Calculated properties

bare Ru(0001) versus amorphous HfO2 with 6.7 OH per nm², initial uptake of tetrakis(dimethylamido)hafnium after the inhibitor bis(dimethylamino)dimethylsilane (100 Pa; a full layer wherever it stays), precursor at 10 Pa | transition-state theory on rev-vdW-DF2//r2SCAN+rVV10 (no better than guessing on published processes) (remark: this method missed its lab check on sticking probabilities; first steps on ideal surfaces, not a film's selectivity; one patch of a glass that a learned potential made; the limits are for a further step that takes 1 s or no time; this approach missed its lab check on selectivity; uptake on HfO2 is rough; uptake on Ru(0001) may be too high) | lower bound on log10 of the ratio of uptake rates, Ru(0001) to HfO2, at 150 °C: -6.1 | lower bound on log10 of the ratio of uptake rates, Ru(0001) to HfO2, at 250 °C: -4.8 | lower bound on log10 of the ratio of uptake rates, Ru(0001) to HfO2, at 350 °C: -3.9 | upper bound for the uptake rate on Ru(0001) relative to that on HfO2, as log10, at 150 °C: 1.5 | upper bound for the uptake rate on Ru(0001) relative to that on HfO2, as log10, at 250 °C: 1.4 | upper bound for the uptake rate on Ru(0001) relative to that on HfO2, as log10, at 350 °C: 1.3